Computed values

* Si substituting for Co at the coincidence interface of B20 CoSi(001) with Ru(0001), most stable site, one antisite atom per 0.96 nm², matched at 5:15 surface cells, rotated by 11.6°, Ru strained by 2.5% and -1.4%: DFT (r2SCAN) (remark: an idealized interface, with no sites tried inside the Ru; the host has moments that may be an artifact; the interface was relaxed in a higher electronic state) shortest Si-Co distance from the antisite atom 2.24 Å, shortest Si-Ru distance from the antisite atom 2.27 Å, shortest Si-Si distance from the antisite atom 2.33 Å, Bader charge of the Si antisite atom 0.56 e, Voronoi volume of the Si antisite atom 11.3 Å³